Within r2SCAN+rVV10, CsCu2Cl3 (space group Cmcm) is found to have a density of 4.15 g/cm³, an energy above competing phases of 31 meV/atom and a cohesive energy of 3.37 eV/atom.

Within DFT (r2SCAN), Pr₄H (space group Pm3̄m) is found to have a volume of 28.9 Å³/atom.

Cr₂AlTlO₈ (space group C2/m) was studied in DFT (r2SCAN), where its static permittivity equals 10.1.

Within VASP (PBEsol), CuGaSe2 with 27% CuGaS2, doped with 10^18 cm⁻³ P, grown at 950 °C with anion share 0.5 and copper share 0.9 is found to have a supersaturation of -0.162 eV.